A recoiling Sb atom in Sb2Te3 (tetradymite structure, bonded to 6 Te, 140-atom cell at 0 K, at r2SCAN+rVV10's lattice, kicked along [-1 0.39 0.61 0.14], 19° from pointing at a bonded neighbour, on a line that passes 1.0 Å from the Te atom 2.8 Å ahead, one trajectory after a recoil of 20.6 eV) was studied in r2SCAN molecular dynamics, where its PKA displacement at t = 859.51 fs equals 3.76 Å and its PKA displacement at t = 1294.51 fs equals 3.10 Å.
A recoiling B atom in BN (hexagonal BN structure, bonded to 3 N, 192-atom cell at 0 K, at r2SCAN+rVV10's lattice, kicked along [0.37 -1 0.63 0.62], 58° from pointing at a bonded neighbour, on a line that passes 0.6 Å from the N atom 4.1 Å ahead, one trajectory after a recoil of 39.1 eV) was studied in r2SCAN molecular dynamics, where its PKA displacement at t = 257.9 fs equals 5.54 Å.